We ran optB88-vdW on ordered W₀.₅Mo₀.₅S₂ in P6̄m2, #187 and found that its mean atomic volume is 18.4 Å³ per atom.
We ran PET-OMat-S (machine-learned potential) on PtNi₃Ge₄ in R3, #146 and found that its C11 is 135.8 GPa, its C12 is 136.8 GPa, its C13 is 122.1 GPa, its C33 is 153.8 GPa and its C44 is 21.30 GPa.
We ran SevenNet-0+D3(BJ) (machine-learned potential) on CdZn3O4 in P1 and found that its mean atomic volume is 13.2 Å³ per atom.
When RuCuAg in I4mm, #107 (+1.5% biaxial strain in the (110) plane) is calculated with r2SCAN, the calculated bandgap energy is 0.00 eV.
We ran PBEsol on ordered Ge₀.₄₃₇₅Si₀.₅₆₂₅ in Pm, #6 (+1.2% biaxial strain in the (010) plane) and found that its hole effective mass (harmonic mean over directions) is 0.149 m₀, its elastic strain energy is 3.612 meV per atom and its half-trace of the in-plane stress tensor (compression negative) is 2.214 GPa.
We ran PBEsol on a 2D sheet of AgBiCl₄ (+4% uniaxial strain along a shortest lattice vector) and found that its ionization potential (IP) is 6.30 eV.
When ordered Sc₀.₅Al₀.₅N in Cm, #8 is calculated with PBE, the ΔEf is -1.44 eV/atom.
When TiMn₂ Laves phase (+1.5% uniaxial strain along [1-100]) is calculated with PBEsol, the calculated bandgap energy is 0.00 eV.
We ran SevenNet-0+D3(BJ) (machine-learned potential) on NaYbS2 in R-3m (+2% uniaxial strain along [0001]) and found that its elastic strain energy is 0.164 meV per atom and its σ (uniaxial, tension positive) is 0.121 GPa.
We ran LDA on a 2D sheet of Sb₂SeTe₂ (+1.6% biaxial strain in its plane) and found that its calculated bandgap energy is 0.64 eV.
When SiIn in I4̄m2, #119 is calculated with PBEsol, the electronic DOS in a window of about ±0.2 eV centered on the Fermi energy is 0.485 states/eV per atom and the average band velocity magnitude at EF is 10.37 10⁵ m/s.
We ran GFN1-xTB (tight binding) on LiMo₃Se₆ in P3̄m1, #164 (remark: doubtful: it relaxed to a cell whose proportions differ from the given one's by over 8%) and found that its mean atomic volume is 18.6 Å³ per atom.
We ran AM05 on ScInO₃ in R3c, #161 (at 3 GPa) and found that its electron effective mass is 0.40 m₀.
We ran PBEsol on AlAg3 in Pm-3m (remark: without LO-TO splitting) and found that its highest Γ-point phonon frequency is 205 cm^-1.
When LaYN₂ in P4/mmm, #123 is calculated with HSE06, the calculated bandgap energy is 0.54 eV.
When Mg₅Zn₂O₇ in R3̄m, #166 (+4.5% uniaxial strain along [11-20]) is calculated with PBEsol, the calculated bandgap energy is 2.76 eV.
We ran GW (G0W0@PBE) on zincblende GaN and found that its calculated lowest direct band-gap energy E_dir is 2.624 eV. In the lab, it shows a band gap of 3.3 eV (zincblende, 0 K, direct).
We ran PBE on Ni2H in R-3m (-1% uniaxial strain along [0001]) and found that its average transverse strain is 0.309 %.
When a 2D sheet of SnTe is calculated with PBE, the hole effective mass (harmonic mean over directions) is 0.080 m₀ and the mean in-plane stiffness (2D Young's modulus) is 32.86 N/m.
When a 2D sheet of Bi₂SSeTe (+0.75% biaxial strain in its plane) is calculated with HSE03, the calculated bandgap energy is 1.63 eV.
We ran PBEsol on Sc₂InN₃ in C2/m, #12 (+4.5% shear strain between [001] and [010]) and found that its calculated lowest direct band-gap energy E_dir is 1.368 eV.
When a 2D sheet of VSnS₄ is calculated with HSE06 (remark: doubtful: the run may have ended in a false, metastable or unconverged electronic or spin state), the max. atomic spin moment ms is 1.212 Bohr magnetons.
When BiSbI in Cm is calculated with PET-OMAD-S+D3(BJ) (machine-learned potential) (remark: without LO-TO splitting), the highest Γ-point phonon frequency is 168 cm^-1.
When BiSb in Fm-3m is calculated with LDA, the ρ_calc is 8.948 g/cc, the avg. NN distance rNN is 3.131 angstrom, the lattice parameter a is 6.262 angstrom and the minimum distance from Bi to any other atom is 3.131 angstrom. As measured, BiSb (R-3m) has a density of 8.392 g/cm³ (284.15 K, specific gravity of Bi-Sb alloy).